Simulation summary

crystal	system	theory	remark	result
surface reaction Ru(cyclo[C(CHCH₃)CHCHCHCHCH])(CH₂CHCHCH₂)_ads → Ru(CH₂CHCHCH₂)_ads + cyclo[C(CHCH₃)CHCHCHCHCH]_ads on Ru(0001)	-	harmonic transition-state theory on rev-vdW-DF2	this method missed its lab check on barriers; an adsorbate's ring lies on the surface, and has nearly left its metal; the saddle has no imaginary mode on a rigid slab; the barrier may be too low, as DFT didn't follow the whole path	log10 of the forward rate constant in s⁻¹ at 200 °C 8.2; log10 of the forward rate constant in s⁻¹ at 300 °C 9.1; log10 of the forward rate constant in s⁻¹ at 400 °C 9.7
the reaction CH3CH(CH3)CH3* → CH3CH(CH2)CH3* + H* on Al-terminated NiAl(100)	-	harmonic transition-state theory on optB88-vdW//rev-vdW-DF2	the same calculation in rev-vdW-DF2 missed its lab check on barriers	log10 of the forward rate constant in s⁻¹ at 200 °C 2.3; log10 of the forward rate constant in s⁻¹ at 300 °C 4.0; log10 of the forward rate constant in s⁻¹ at 400 °C 5.2; log10 of the reverse rate constant in s⁻¹ at 300 °C, per site at unit coverages -1.6; log10 of the reactive uptake coefficient per gas-surface collision at T = 300 °C -7.4
the reaction Zr(cyclo[CCHCHCHCH])(Cp)* → Zr(Cp)* + cyclo[CCHCHCHCH]* on Al-terminated D023-ZrAl3(110)	-	harmonic transition-state theory on RPBE//rev-vdW-DF2	an adsorbate's ring lies on the surface, and has nearly left its metal	log10 of the forward rate constant in s⁻¹ at 200 °C 5.2; log10 of the forward rate constant in s⁻¹ at 300 °C 6.6; log10 of the forward rate constant in s⁻¹ at 400 °C 7.6
reaction Ir(C2H4)2(Cp)* → Ir(C2H4)(Cp)* + C2H4* on Ir(111) precovered with 1.9 (Cp) per nm²	cell cross-section 1.61 nm^2	harmonic transition-state theory on RPBE//rev-vdW-DF2	the layer has a lower arrangement that the search missed; the barrier may be too high, as the path starts above the reactants' lowest state; may be too fast, as any rise to the separated fragments isn't counted; the reactant is unbound in this method, so this means little	log10 of the forward rate constant in s⁻¹ at 200 °C -9.9; log10 of the forward rate constant in s⁻¹ at 300 °C -5.9; log10 of the forward rate constant in s⁻¹ at 400 °C -3.1